{"compound": "Ga5NPAs3", "space_group": "Cm", "system": "V_Ga (q = 0) defect (site 2 of 5), 30-atom supercell, referenced to the pure elements", "method": "r2SCAN", "defect formation energy [eV]": 3.85}
{"compound": "Ca6Mg5Al", "space_group": "C2/m", "system": "neutral Ca vacancy (next to 1 Al, 6 Ca and 7 Mg), 24-atom cell, from the pure elements", "method": "PET-OMAD-S (machine-learned potential)", "defect formation energy [eV]": 1.01}
{"compound": "Mg2Cd5STe6", "space_group": "Cm", "system": "neutral Te vacancy (site 1 of 6), 28-atom cell, from the pure elements", "method": "r2SCAN", "defect formation energy [eV]": 3.00}
{"compound": "ordered CdS0.375Se0.375Te0.25", "space_group": "Pm", "system": "V_Se (q = 0) defect (site 1 of 2), 32-atom supercell, referenced to the pure elements", "method": "PET-OMAD-S (machine-learned potential)", "defect formation energy [eV]": 2.58}